Simulation summary

Within transition-state theory on r2SCAN+rVV10 (no better than guessing on published processes), the initial uptake of HfCl4 after the inhibitor butanal (100 Pa; a full layer wherever it stays) on clean TiN(100) vs. a-SiO<sub>2</sub> with 4.1 OH/nm² (precursor at 10 Pa) (remark: this method missed its lab check on sticking probabilities; first steps on ideal surfaces, not a film's selectivity; one patch of a glass that a learned potential made; the limits are for a further step that takes 1 s or no time; the slab has a lower form; this approach missed its lab check on selectivity; uptake on TiN(100) may be too high) is found to have a lower limit of log10 of the uptake rate on TiN(100) over that on SiO2 (150 °C) of -3.9, a lower limit of log10 of the uptake rate on TiN(100) over that on SiO2 (250 °C) of -6.4, a lower limit of log10 of the uptake rate on TiN(100) over that on SiO2 (350 °C) of -8.0, a upper limit of log10 of the uptake rate on TiN(100) over that on SiO2 (150 °C) of -1.9, a upper limit of log10 of the uptake rate on TiN(100) over that on SiO2 (250 °C) of -2.5 and a upper limit of log10 of the uptake rate on TiN(100) over that on SiO2 (350 °C) of -2.8.
An O atom (bonded to 1 In, 2 Ga and 1 Zn; 3.13 Å from the defect) at interstitial H (charge -1; as a hydroxyl; nearest metals Zn at 2.3 Å, Zn at 2.6 Å, In at 2.9 Å, In at 3.0 Å and In at 3.3 Å) in amorphous InGaZnO4 of low density (5.24 g/cm³) was studied in r2SCAN (remark: not checked against measurements; a learned potential made the glass; metals trap two of the electrons, and in HSE06 such forms are almost never as stable as charge +1; without the cell's charged background, about 0.2 eV higher per unit of positive charge; with the core hole its sign may differ), where its initial-state O 1s binding-energy shift (relative to its element's mean in the defect-free film) equals -0.14 eV and its initial-state O 1s binding-energy shift (relative to the same atom without the defect) equals -0.10 eV.
The etch step *Al + *OH + HBr(g) → *Al-Br + H2O(g) (HBr turning OH into H2O) on hydroxylated α-Al2O3(1-102), with 4.1 terminal OH and 4.1 bridging OH per nm² (1.22 nm² cell) was studied in RPBE//r2SCAN+rVV10 (remark: not checked against measurements; a better way to the gas may need less), where its desorption energy of the gaseous product equals 0.88 eV.
An Al atom (bonded to 6 O at 1.83 to 2.16 Å; 4.4 Å into the amorphous Al2O3 from the interface) in a stack of a-Al<sub>2</sub>O<sub>3</sub>/bixbyite In<sub>2</sub>O<sub>3</sub>(001) was studied in HSE06 (remark: one small model of the interface), where its intrinsic-atomic-orbital (IAO) charge of Al (ground state) equals 1.32 e.